## TiNi6Zn [P4/mmm]
TM results
electronic DOS in a window of about ±0.4 eV centered on the Fermi energy: 0.759 states/eV per atom
near-EF spin polarization: -34.30 %
maximum local spin moment: 0.253 μB

## TiSiNbGe3 [C2], neutral Si-on-Nb antisite, 36-atom cell
HSE06 results
electronic DOS in a window of about ±0.4 eV centered on the Fermi energy: 0.293 states/eV per atom

## Ba2Pt6BSb [R-3m], Va(Ba) (q = 0), 30-atom simulation cell
r²SCAN+SOC results
electronic DOS in a window of about ±0.4 eV centered on the Fermi energy: 0.442 states/eV per atom

## Ag6InSb [P4/mmm], Au(Ag) (next to 8 Ag, 2 In and 2 Sb), 1 out of 24
HSE06 results
electronic DOS in a window of about ±0.4 eV centered on the Fermi energy: 0.232 states/eV per atom

## CaMn6As4 [P-6m2]
LDA results
remark: not the ground state
electronic DOS in a window of about ±0.4 eV centered on the Fermi energy: 0.758 states/eV per atom
near-EF spin polarization: -7.66 %

## orthorhombic LaTiO3 [Pnma], Bi substituting for Ti, 1 in 8
r²SCAN results
electronic DOS in a window of about ±0.4 eV centered on the Fermi energy: 0.498 states/eV per atom

## Sc9Ga3O2 [P-3m1], Va(Sc) (q = 0) (13-fold site), 28-atom simulation cell
r²SCAN results
electronic DOS in a window of about ±0.4 eV centered on the Fermi energy: 0.780 states/eV per atom

## WAl5 [P6322], La(W), 1 out of 8
HSE06 results
electronic DOS in a window of about ±0.4 eV centered on the Fermi energy: 0.222 states/eV per atom

## MgLa7 [Fm-3m]
r²SCAN+SOC results
electronic DOS in a window of about ±0.4 eV centered on the Fermi energy: 1.267 states/eV per atom

## HfTi2MoN4 [P-3m1], Va(N) (q = 0) (next to 3 Mo and 3 Ti), 32-atom simulation cell
HSE06 results
electronic DOS in a window of about ±0.4 eV centered on the Fermi energy: 0.375 states/eV per atom

## Zr2PbO2 [I4/mmm]
HSE06 results
electronic DOS in a window of about ±0.4 eV centered on the Fermi energy: 0.360 states/eV per atom

## HfNi2Te3 [C2/m]
HSE06 results
electronic DOS in a window of about ±0.4 eV centered on the Fermi energy: 0.526 states/eV per atom

## ZrPt8 [I4/mmm]
r²SCAN results
electronic DOS in a window of about ±0.4 eV centered on the Fermi energy: 0.810 states/eV per atom

## Zr4NiCu [I422], Ta(Zr), 1 out of 16
HISS results
remark: doubtful: the cells may differ in a second way, such as a distortion that only some of them made, so their differences needn't come from the stated change
electronic DOS in a window of about ±0.4 eV centered on the Fermi energy: 0.788 states/eV per atom

## Ir4Cu [I4/m], Ag(Ir), 25% Ag doping
HSEsol results
electronic DOS in a window of about ±0.4 eV centered on the Fermi energy: 0.666 states/eV per atom

## Hf2V3Pt [R-3m], Zn(Pt), 1 out of 4
HSEsol results
electronic DOS in a window of about ±0.4 eV centered on the Fermi energy: 0.600 states/eV per atom